First-principles data

1. SrCu9Zn2 (I4_1/amd), wavelength: 633, thickness: 10: PBEsol, for the best-conducting or the mean polarisation (remark: above a zero of ε1 at 6.95 eV that is too damped to count) energy of the lowest plasmon for the best-conducting or the mean polarisation 11.63 eV